Computed values

crystal, symmetry, system, theory, ionisation energy [eV]
InGeS3, P-31m, "freestanding sheet, 1-layer-thick film", HISS, 7.24
SrHN, Cmcm, "(010) surface, 12.6 Å film", DFT-PBEsol, 2.25